Simulation summary

formula, space group, theory, work function Φ [eV]
(3 1 0) AuHf surface, Pm-3m, DFT (PBEsol), 4.18